Simulation summary

Within HSE06, B1 In2 Ir2 (space group Immm) (external pressure of 3 GPa) is found to have a volume of 15.5 Å³/atom.